Crystal  Symmetry  Case  Method  Remark  Surface energy [J/m²]
WMo3  Fm-3m  (110) surface, 4.4 Å film  PBEsol  -  3.11
MgScHfFe(110) surface  #99  8.6 Å thick film  r²SCAN+rVV10  -  1.59
Cu8Al(100) surface  #139  7.6 Å thick film  PET-OMat-S (machine-learned potential)  -  1.67
Zr2NiP2  P63/mmc  (10-10) surface, 6.5 Å film  HSE06  doubtful: it includes the strain energy of another functional's geometry  2.29
Ti3Ru4Zn  R-3m  (11-20) surface, 4.3 Å film  PBEsol  -  2.55
Y2HfRh2  P4/mbm  (100) surface, 13.9 Å film  r²SCAN  -  1.84
calcium peroxide(010) surface  #15  8.9 Å thick film  MACE-MPA-0 (machine-learned potential)  -  1.52
okayamalite (Ca2B2SiO7)  -  (100) surface plane, 10.6 Å thick film  optB88-vdW  doubtful: it includes the strain energy of another functional's geometry  1.10
PtAuCuIn(100) surface  #119  9.9 Å thick film  LDA  doubtful: it includes the strain energy of another functional's geometry  1.55
Mg6Si2N(111) surface  #225  9.8 Å thick film  r²SCAN  -  0.79
B2 ScZn(110) surface  -  4.7 Å thick film  r²SCAN  -  1.48
Al5P2Sb3(100) surface  #119  8.3 Å thick film  SevenNet-l3i5 (machine-learned potential)  -  0.58
Ca3Hf2TaN6(100) surface  #12  13.9 Å thick film  PET-OMat-S (machine-learned potential)  -  0.91
CaYO4  Cm  (010) surface, 3.7 Å film  HSE06  doubtful: it includes the strain energy of another functional's geometry  0.93
VPt4Pd2(001) surface  #12  12.2 Å thick film  PBEsol  -  2.23
CdHg4ZnS6(010) surface  #8  6.1 Å thick film  LDA  doubtful: it includes the strain energy of another functional's geometry  0.40
Sr2AgZn(110) surface  #123  8.2 Å thick film  SevenNet-l3i5 (machine-learned potential)  -  0.28
YMnFeGe2(100) surface  #119  7.8 Å thick film  MACE-MPA-0 (machine-learned potential)  -  1.49
Zr3Fe(110) surface  #123  4.5 Å thick film  PBEsol  -  1.61
NiAu2(110) surface  #139  8.0 Å thick film  EAM (force field)  -  1.21
Cd3HgSeTe3(010) surface  #8  6.8 Å thick film  PET-OMAD-S (machine-learned potential)  -  0.25
Pd7Cu4Ga(10-10) surface  #164  11.0 Å thick film  GAM  doubtful: it includes the strain energy of another functional's geometry  1.32
KFeMo2O8(10-10) surface  #164  9.8 Å thick film  PET-OMat-S (machine-learned potential)  -  1.90
Pb3SeTe2(110) surface  #129  9.6 Å thick film  r²SCAN  doubtful: the k-mesh, or the interpolation on it, may be too coarse  0.17